DFT results

AlPb2TaO6 [Pmm2] (using the ScPb2TaO6 cell parameters) was studied in HSEsol, where its calculated min. direct gap equals 3.680 eV.